Calculated properties

Crystal, Case, Method, Remark, "EB(Cu 2p3/2) (EF = 0, calibrated to one experimental line) [eV]", Cu 2p3/2 chemical shift referenced to the substrate's own Cu 2p3/2 line [eV]
adsorbate-free Cu(111), "surface Cu atom (bonded to 9 Cu, and to Cl of the adsorbate; 0.1 Å above the adsorbate-free surface's top heavy atom; one of 4 alike) beside reacted SiCl4 (split into Cl3Si (on Cu) and Cl (on Cu)), at a coverage of 1.14/nm²", PBEsol ΔSCF on r²SCAN+rVV10 geometries, "its lab check passed, but had no case like this; other products may be lower", 932.55, -0.26